Calculated properties

## SrZn3 (C2/m), Al substituting for Zn (site 3 of 3), 1 in 27
HISS results
density of states within about 0.4 eV of the Fermi energy: 0.396 states/eV per atom

## Cr3Si-type Mo3Sn, W-on-Sn substitution (WSn), sublattice concentration 1/8
mBEEF results
density of states within about 0.4 eV of the Fermi energy: 0.637 states/eV per atom

## La2AuZn4Al3 (#115)
DFT-r2SCAN results
density of states within about 0.4 eV of the Fermi energy: 0.439 states/eV per atom

## Ba3ScTi2O9 (#164)
DFT-r2SCAN results
remark: doubtful
density of states within about 0.4 eV of the Fermi energy: 0.434 states/eV per atom
largest atomic spin magnetic moment: 0.201 μB

## Mg3Y3Ag2Zn (#157), neutral Zn antisite on the Ag site (ZnAg), calculated in a cell of 27 atoms
DFT-PBEsol results
density of states within about 0.4 eV of the Fermi energy: 0.778 states/eV per atom

## HfZr3Ir4Ni4 (Cm)
DFT-PBEsol results
density of states within about 0.4 eV of the Fermi energy: 0.751 states/eV per atom
energy of mixing ΔE_mix (reference states: HfIrNi and ZrIrNi, both in space group Cmcm): 0.227 meV atom⁻¹

## Hf2Zr2O (#123)
HSEsol results
density of states within about 0.4 eV of the Fermi energy: 0.548 states/eV per atom

## NbTa3C2 (#12)
rev-vdW-DF2 results
density of states within about 0.4 eV of the Fermi energy: 0.321 states/eV per atom

## HfZrNiSi3 (#6)
DFT-PBEsol results
density of states within about 0.4 eV of the Fermi energy: 0.651 states/eV per atom

## UFeSi (Pnma), neutral Fe-on-Si antisite, 24-atom cell
DFT-PBEsol results
density of states within about 0.4 eV of the Fermi energy: 1.498 states/eV per atom
DOS spin polarization near EF: 6.05 %
total spin magnetic moment of the cell: 2.32 μB
largest atomic spin magnetic moment: 0.639 μB

## CoB (#63)
DFT-PBEsol results
density of states within about 0.4 eV of the Fermi energy: 0.445 states/eV per atom

## Ta4PdIr11 (#123), intermediate defect pair
mBEEF results
density of states within about 0.4 eV of the Fermi energy: 0.383 states/eV per atom

## SnSi4CGe4 (#119), neutral Sn self-interstitial (Sn(i)), calculated in a cell of 50 atoms
GFN1-xTB (tight binding) results
density of states within about 0.4 eV of the Fermi energy: 0.197 states/eV per atom

## Ag11AuSn4 (Pm), far pair
mBEEF results
remark: doubtful
density of states within about 0.4 eV of the Fermi energy: 0.279 states/eV per atom

## Ba4La3YTe8 (#166), neutral La self-interstitial (La(i)), calculated in a cell of 32 atoms
DFT-HSE06 results
density of states within about 0.4 eV of the Fermi energy: 0.443 states/eV per atom

## HfAsP (#129), vanadium-on-Hf substitution, sublattice concentration 1/8
optB88-vdW results
density of states within about 0.4 eV of the Fermi energy: 0.322 states/eV per atom